Computed values

Crystal & Space group & Case & Functional & Result \\
\hline
gamma2′-CdAu & - & - & DFT-LDA & density of states N(E) averaged over approximately EF ± 0.2 eV 0.296 states/eV per atom; mean Fermi speed 12.24 10⁵ m/s \\
HfZr4Ag & P4/mmm & - & LDA+SOC & density of states N(E) averaged over approximately EF ± 0.2 eV 1.144 states/eV per atom \\
PdRhIn2 & Fm-3m & - & SCAN & density of states N(E) averaged over approximately EF ± 0.2 eV 0.505 states/eV per atom; mean Fermi speed 6.932 10⁵ m/s \\
Ba2AgO3 & Immm & - & HSE06 hybrid DFT & density of states N(E) averaged over approximately EF ± 0.2 eV 0.084 states/eV per atom; Hill shear modulus 39.00 GPa; VRH Young's modulus 101.3 GPa; isotropic Poisson ratio (VRH) 0.299; longitudinal acoustic velocity (polycrystalline average) 4.548 km s⁻¹; polycrystalline transverse sound velocity 2.436 km s⁻¹ \\
AuFe2Zn & P4/mmm & - & optB88-vdW & density of states N(E) averaged over approximately EF ± 0.2 eV 0.756 states/eV per atom; mean Fermi speed 3.047 10⁵ m/s; spin polarization around the Fermi energy -65.59 %; largest single-site spin moment (m_max) 2.652 μB \\
CaCu4Zn2 & I4/mmm & on the lattice of CaAg4Zn2 & HISS & density of states N(E) averaged over approximately EF ± 0.2 eV 0.286 states/eV per atom \\
Lu2MnCo2 & Immm & - & DFT (PBEsol) & density of states N(E) averaged over approximately EF ± 0.2 eV 0.990 states/eV per atom; spin polarization around the Fermi energy -7.18 %; Hill shear modulus 41.38 GPa; VRH Young's modulus 110.3 GPa; largest single-site spin moment (m_max) 2.101 μB; isotropic Poisson ratio (VRH) 0.333 \\
Sc2HfCu2 & P-3m1 & on the lattice of Sc2HfIr2 & TM & density of states N(E) averaged over approximately EF ± 0.2 eV 1.156 states/eV per atom \\
La2RuCuC & P4/mmm & - & optB88-vdW & density of states N(E) averaged over approximately EF ± 0.2 eV 0.548 states/eV per atom \\
MoNbAl2 & P4/mmm & on the lattice of TiNbAl2 & r2SCAN+rVV10 & density of states N(E) averaged over approximately EF ± 0.2 eV 0.655 states/eV per atom; ħω_p (directional average) 6.585 eV; unscreened plasma energy in the basal plane 6.763 eV; free-carrier plasma energy in the c direction 6.213 eV; ρ × λ (directional average) 8.048 10⁻¹⁶ Ω m²; ab-plane ρ × λ 7.348 10⁻¹⁶ Ω m² \\
Cu3InAl2 & P4/mmm & - & r2SCAN meta-GGA & density of states N(E) averaged over approximately EF ± 0.2 eV 0.270 states/eV per atom; ħω_p (directional average) 7.025 eV; unscreened plasma energy in the basal plane 7.255 eV; free-carrier plasma energy in the c direction 6.540 eV; ρ × λ (directional average) 10.25 10⁻¹⁶ Ω m²; ab-plane ρ × λ 9.680 10⁻¹⁶ Ω m² \\
Pt2CuGa & P4/mmm & - & r2SCAN+rVV10 & density of states N(E) averaged over approximately EF ± 0.2 eV 0.192 states/eV per atom; mean Fermi speed 5.511 10⁵ m/s \\